Compound	Space group	Theory	Remark	Result
ZnP4	P4_12_12, No. 92	r²SCAN + spin-orbit coupling	The undoped crystal's own electrons and holes change the coefficient by 10 μV/K or more up to 10¹⁸ per cm³ at 900 K, and the second set's often at heavier doping and lower temperature too. Those values hang on the gap, and on giving electrons and holes the same relaxation time. r2SCAN usually makes a gap too narrow. HSE06 gives these bands a gap of 1.55 eV	Sa (undoped, 600 K) 3 μV K⁻¹
LiP	P2_1/c, No. 14	r²SCAN + spin-orbit coupling	The undoped crystal's own electrons and holes change the coefficient by 10 μV/K or more up to 10¹⁸ per cm³ at 900 K, and the second set's often at heavier doping and lower temperature too. Those values hang on the gap, and on giving electrons and holes the same relaxation time. r2SCAN usually makes a gap too narrow. HSE06 gives these bands a gap of 1.49 eV	S (undoped, 900 K) 81 μV K⁻¹